- SbAsS3 (#62), (301)-oriented surface: r2SCAN+rVV10 E_surf 0.28 J/m²
- Cr2CdSeS3 (#44), (121)-oriented surface: r²SCAN (remark: may be polar) E_surf 0.82 J/m²
- Cu2Ga2Te3Se (C2), (30-1) surface: r2SCAN+rVV10 E_surf 0.55 J/m²
- titanium arsenide (Ti4As3) (#220), (611)-oriented surface: GGA-PBEsol E_surf 1.54 J/m²
- orthorhombic molybdenum digermanide, (001)-oriented surface: r²SCAN E_surf 1.70 J/m²
- tantalum monoboride (TaB) (#63), (111)-oriented surface: r²SCAN E_surf 3.31 J/m²
- silver cadmium gallium selenide (AgCd2GaSe4) (#121), (102)-oriented surface: r2SCAN+rVV10 E_surf 0.49 J/m²
- ReRh2Pt2 (C2/m), (112) surface: r²SCAN E_surf 2.12 J/m²
- intermetallic Fe2MoAl (#225), (110)-oriented surface: r²SCAN E_surf 2.27 J/m²
- YSb3Te6 (#11), (10-2)-oriented surface: r²SCAN E_surf 0.13 J/m²
- iridium silicide (Ir3Si2) (#187), (11-23)-oriented surface: r²SCAN (remark: perhaps lowered by a distortion) E_surf 0.88 J/m²
- CaBe2Ge2-type Pd2SrSb2, (201)-oriented surface: r²SCAN E_surf 0.77 J/m²
- CsCuCoF6 (C2/c), (110) surface: r²SCAN (remark: may be polar) E_surf 0.46 J/m²
- intermetallic Sc2Au (#62), (013)-oriented surface: r²SCAN E_surf 1.55 J/m²
- intermetallic Ta4NiGa (#125), (111)-oriented surface, non-spin-polarized: r²SCAN E_surf 2.78 J/m²
- intermetallic Hf2Ni3Al5 (#36), (061)-oriented surface, non-spin-polarized: r²SCAN E_surf 2.09 J/m²
- holmium iron germanide (Ho3Fe2Ge4) (#12), (001)-oriented surface: r²SCAN E_surf 1.25 J/m²
- intermetallic TaVMo (#74), (103)-oriented surface: r²SCAN E_surf 3.11 J/m²
- strontium bromide (SrBr2) (#62), (201)-oriented surface: r²SCAN E_surf 0.17 J/m²
- RbNi2In9 (P6/mmm), (10-10) surface, no spin: r²SCAN E_surf 0.55 J/m²
- cadmium diarsenide (CdAs2) (#98), (211)-oriented surface: r²SCAN (remark: perhaps lowered by a distortion) E_surf 0.52 J/m²
- titanium vanadium oxide (Ti2VO4) (#43), (210)-oriented surface: r²SCAN E_surf 1.54 J/m²
- strontium indium iodide (SrIn2I8) (#12), (201)-oriented surface: r2SCAN+rVV10 E_surf 0.16 J/m²
- strontium vanadium oxide (Sr4V4O11) (#6), (100)-oriented surface: r²SCAN E_surf 1.09 J/m²